First-principles data

According to PET-OMat-S (machine-learned potential), Zr4ZnSnC2 (space group P-6m2) has a volume of 18 Å³ per atom. At the DFT-PBEsol level, tetragonal Ti₅MoCu₄ (space group P4/mmm, no. 123) shows a volume of 14 Å³ per atom. At the rev-vdW-DF2 level, POI3 (space group Pmn21) (+1.5% uniaxial strain along [001], other dimensions held) shows an energy relative to the unstrained cell of 0.110 meV/atom and a uniaxial stress, positive in tension of 0.123 GPa. According to DFT-PBEsol, orthorhombic SnSi₇C₂ (space group Imm2, no. 44) has a volume of 15 Å³ per atom. According to SevenNet-0+D3(BJ) (machine-learned potential), rhombohedral H₄GeNBr₃ (space group R3, no. 146) has a shear modulus (Hill average) of 3.50 GPa, a Young's modulus (Hill average) of 9.63 GPa, an elastic constant C11 of 22.94 GPa, an elastic constant C12 of 14.28 GPa, an elastic constant C13 of 7.97 GPa and an elastic constant C33 of 14.62 GPa. According to DFT-r2SCAN, tetragonal AuSn₂Bi (space group P4/mmm, no. 123) (remark: without LO-TO splitting) has a highest zone-center phonon of 105 cm⁻¹. At the DFT-PBEsol level, orthorhombic VRhCoNi (space group Pmmm, no. 47) (using the VRhCoPt cell parameters) (remark: doubtful) shows a magnetic moment of 0.2 μB per atom. According to DFT-r2SCAN, monoclinic SbGaS₂Se (space group Cm, no. 8) has a density of 3.757 g/cm³, a mean distance to the nearest neighbour of 2.369 Å, a lattice constant a of 11.93 Å, a lattice constant b of 3.682 Å, a lattice constant c of 7.500 Å and a β of the conventional cell of 116.2 °.